First-principles data

Compound  Space group  Theory  Result
Ca2TmNbO6  Imm2  HSE06 with independent particles  Abbe number on HSE06's bands 33.9; electronic permittivity by independent particles on HSE06's bands 3.68; absorption coefficient at 193 nm on HSE06's bands 55.26 per μm
gadolinium orthotantalate  P2/c, #13  HSE06 with independent particles  Abbe number on HSE06's bands 44.6; electronic permittivity by independent particles on HSE06's bands 4.06
bismuth metasilicate  Cmc2₁, #36  HSE06 with independent particles  Abbe number on HSE06's bands 30.3; electronic permittivity by independent particles on HSE06's bands 4.27
thallium vanadium fluoride (Tl₂VF₅)  P4/mmm, #123  HSE06 with independent particles  Abbe number on HSE06's bands 34.1; electronic permittivity by independent particles on HSE06's bands 2.84; absorption coefficient at 193 nm on HSE06's bands 29.00 per μm